DFT results

With r2SCAN meta-GGA, we obtain for Y2BC2H in Pnma a density of 4.15 g/cm³, an energy above competing phases of 50 meV/atom and a cohesive energy of 5.90 eV/atom.

Calculations on Sc2Hf4O11 in Amm2 with r2SCAN meta-GGA yield a density of 8.74 g/cm³, an energy above competing phases of 229 meV/atom and a cohesive energy of 7.42 eV/atom.

Calculations on Bi2MoO5 in P-1 with r2SCAN+rVV10 yield a formation energy of -1.6 eV/atom.

Calculations on InGa3As4 in P-43m with r2SCAN+rVV10 yield a magnetic moment of 0.0 μB/atom.